Simulation summary

La2 Sn1 Te1 (R-3m, No. 166) was studied in r2SCAN+rVV10, where its ε2^inter(3 eV) equals 8.1 and its ε2^inter(5 eV) equals 7.5.